interstitial H in amorphous InGaZnO4 (168-atom sample no. 7) was studied in HISS (remark: a learned potential made the glass; the activation energy is too high, to judge by measurements), where its long-range diffusion barrier relative to the most stable site, q = +1 equals 1.17 eV.